DFT results

Within ωB97M-V//ωB97X-D3(BJ), gaseous MgCl (name: magnesium monochloride) (remark: not checked against measurements) is found to have a first vertical ionization energy of 7.69 eV, an ionization energy (adiabatic) of 7.63 eV, a vertical electron affinity (VEA) of 1.49 eV, an electron affinity (adiabatic) of 1.62 eV and an E(neutral) − E(anion) at the anion's equilibrium geometry of 1.71 eV.
Within r2SCAN-D4//ωB97X-D3(BJ), gaseous BMe2(NEtMe) (name: (ethylmethylamino)dimethylborane) (remark: this method's mean absolute error is over its lab check's limit) is found to have a first vertical ionization energy of 8.55 eV.
gaseous GeCl2(NH2) (name: amidodichlorogermanium) was studied in B2GP-PLYP-D3(BJ)//ωB97X-D3(BJ) (remark: not checked against measurements), where its first vertical ionization energy equals 8.71 eV, its ionization energy (adiabatic) equals 7.64 eV, its vertical electron affinity (VEA) equals 2.05 eV, its electron affinity (adiabatic) equals 3.06 eV and its E(neutral) − E(anion) at the anion's equilibrium geometry equals 3.98 eV.
gaseous Ti(OiPr)4 (name: tetraisopropoxotitanium (TTIP)) was studied in B2GP-PLYP-D3(BJ)//ωB97X-D3(BJ) (remark: not checked against measurements), where its first vertical ionization energy equals 9.16 eV, its ionization energy (adiabatic) equals 8.46 eV, its electron affinity (adiabatic) equals 0.24 eV and its E(neutral) − E(anion) at the anion's equilibrium geometry equals 1.00 eV.
gaseous V(O)Me3 (name: trimethyloxovanadium) was studied in CCSD(T)//ωB97X-D3(BJ) (remark: not checked against measurements), where its first vertical ionization energy equals 10.15 eV, its IP_ad (cation rearranges during geometry optimization) equals 7.63 eV, its vertical electron affinity (VEA) equals 0.78 eV, its electron affinity (adiabatic) equals 1.40 eV and its E(neutral) − E(anion) at the anion's equilibrium geometry equals 1.74 eV.
Within CCSD(T)//ωB97X-D3(BJ), gaseous HfHF3 (name: trifluorohydridohafnium) (remark: not checked against measurements) is found to have a first vertical ionization energy of 11.99 eV, an ionization energy (adiabatic) of 11.09 eV, an electron affinity (adiabatic) of 0.23 eV and an E(neutral) − E(anion) at the anion's equilibrium geometry of 1.57 eV.
Within ωB97M-V//ωB97X-D3(BJ), gaseous Cu(OiPr) (name: isopropoxocopper) (remark: not checked against measurements) is found to have a first vertical ionization energy of 8.30 eV, an ionization energy (adiabatic) of 8.11 eV, a vertical electron affinity (VEA) of 0.91 eV, an electron affinity (adiabatic) of 1.00 eV and an E(neutral) − E(anion) at the anion's equilibrium geometry of 1.10 eV.
gaseous ZrOBr (name: bromooxozirconium) was studied in ωB97M-V//ωB97X-D3(BJ) (remark: not checked against measurements), where its first vertical ionization energy equals 7.19 eV, its ionization energy (adiabatic) equals 7.10 eV and its vertical electron affinity (VEA) equals 1.51 eV.